When BiSb3SeTe5 [No. 6] is calculated with r²SCAN+D3(BJ) (remark: without LO-TO splitting), the highest zone-center phonon frequency is 173 cm-1.